Calculations on YNbO4 in P21 with PBEsol yield a harmonic mean of the directional hole effective masses of 1.746 m_0, an arithmetic mean of the Voigt and Reuss shear moduli of 79.26 GPa and an E_VRH of 202.1 GPa.
With PBE+D3(BJ), we obtain for a sheet of Hg2GeO4 in Fddd (2 layers) (remark: doubtful) a harmonic mean of the directional hole effective masses of 1.641 m_0.
Calculations on rhombohedral In2AlGaS6 in R3 with PBEsol yield a harmonic mean of the directional hole effective masses of 0.633 m_0, an arithmetic mean of the Voigt and Reuss shear moduli of 32.63 GPa, an E_VRH of 87.38 GPa, a highest phonon frequency at q = 0 for the cell used in the calculation of 363.3 cm-1, a ΔE_mix vs. R32 InGaS3 and R32 InAlS3 of -0.729 meV/atom and a ν_VRH of 0.339.
Calculations on trigonal Cu6Br5Cl in P31m with PBE yield a harmonic mean of the directional hole effective masses of 0.556 m_0 and a ΔE_mix vs. P63mc CuCl and P63mc CuBr of 1.825 meV/atom.
Calculations on a two-dimensional crystal of Hg2Sb2Se5S with PBEsol yield a harmonic mean of the directional hole effective masses of 0.233 m_0 and a mixing enthalpy ΔH_mix with respect to HgSbS3 and HgSbSe3 in the same 2D structure of 1.227 meV/atom.
With r2SCAN, we obtain for orthorhombic CaPbZr2O6 in Pmm2 (remark: doubtful) a harmonic mean of the directional hole effective masses of 2.463 m_0.
With r2SCAN, we obtain for monoclinic In3Ga3As5P in Cm (remark: doubtful: the gap is so narrow that the bands may be inverted) a harmonic mean of the directional hole effective masses of 0.066 m_0.
Calculations on monoclinic InGaAl2O6 in Cm with PBEsol yield a harmonic mean of the directional hole effective masses of 2.622 m_0.